When the reaction O-SiMe2(NMe2)* + NH2 → O-SiMe2(NMeCH2)* + NH3 (hydrogen abstraction by a radical; following O-H* + SiMe2(NMe2)2 → O-SiMe2(NMe2)* + HNMe2; the grafted Si is bonded to one O of the surface) on OH-terminated α-cristobalite SiO2(101), 4.9 single SiOH/nm² (in-plane supercell area 1.63 nm²) is calculated with transition-state theory on RPBE//r²SCAN+rVV10 (remark: not checked against measurements; depends on whether the radical takes a hydrogen bond), the log10 of the rate of crossing the barrier in s⁻¹ (from the gas at 1 Torr, per free site, 100 °C) is 3.5, the log10 of the rate of crossing the barrier in s⁻¹ (from the gas at 1 Torr, per free site, 200 °C) is 3.5, the log10 of the rate of crossing the barrier in s⁻¹ (from the gas at 1 Torr, per free site, 300 °C) is 3.5 and the log10 of the rate of crossing the barrier in s⁻¹ (from the gas at 1 Torr, per free site, 400 °C) is 3.5.

We ran rev-vdW-DF2 on AlH(N(CH3)2) adsorbed on Mo(110) (remark: this method missed its lab check; a bond is so stretched that an adsorbate may be little more than its pieces) and found that its formation energy (against Al(s), CH4(g), NH3(g) and H2(g)) is -0.31 eV.

When the gas-phase reaction Co(MeCp)(cod) → Co(MeCp) + cod (cod: 1,5-cyclooctadiene) is calculated with a collision-limit estimate on CCSD(T)//PBE0-D3(BJ) (remark: not checked against measurements; the program warned about an electronic state), the log10 of an upper bound on the high-pressure rate constant in s⁻¹ (200 °C) is -17.4, the log10 of an upper bound on the high-pressure rate constant in s⁻¹ (300 °C) is -10.7 and the log10 of an upper bound on the high-pressure rate constant in s⁻¹ (400 °C) is -5.9.

We ran r²SCAN+rVV10 on antipolar orthorhombic (Pbca) HfO2 doped with 6.25 cat.% Ti (lattice-matched to the polar phase's (111) plane under +3% biaxial strain, own minimum-energy orientation, cation disorder from a single Hf30Ti2O64 SQS) (remark: not checked against measurements) and found that its shortest edge of the pseudocubic cell is 5.048 Å, its middle edge of the pseudocubic cell is 5.092 Å and its longest edge of the pseudocubic cell is 5.274 Å.

We ran ωB97X-D3(BJ) on gaseous Rh(PMe3) (name: (trimethylphosphine)rhodium) and found that its Rh-P distance is 2.160 Å.

We ran DFT (r2SCAN) on a Ga atom (bonded to 4 O; 2.42 Å from the defect) at interstitial H (charge +1; as a hydroxyl; nearest metals Ga at 2.4 Å, In at 2.7 Å, In at 2.7 Å, Ga at 3.0 Å and Zn at 3.3 Å) in amorphous In-Ga-Zn oxide (In:Ga:Zn = 1:3:2) (remark: such values missed their lab check; a learned potential made the glass) and found that its quadrupole coupling C_Q of ⁷¹Ga is -20.4 MHz and its field-gradient asymmetry η is 0.47.

When hexafluoroacetylacetone (enol) adsorbed on Si0.5Ge0.5(100), with OH on each dimer's Si and H on its Ge, on alternate sides of the row (coverage 0.82 per nm², intact) is calculated with r²SCAN+rVV10 (remark: one random arrangement of the alloy; at best metastable, as a reacted form is lower in r2SCAN+rVV10), the deformation energy of the surface is 0.04 eV, the deformation energy of the adsorbate is 0.02 eV, the interaction energy of the deformed adsorbate and surface is -0.69 eV and the nonlocal dispersion term of the adsorption energy is -0.33 eV.

We ran r²SCAN+rVV10 with spin–orbit coupling on Mo on Zr's site in free-standing monolayer 1T-ZrSe2 (remark: depends on the cell's size; such values missed their lab check) and found that its transition level above valence band (+1/0) is -0.23 eV, its transition level below conduction band (+1/0) is 0.92 eV and its transition level relative to the vacuum level (+1/0) is -6.06 eV.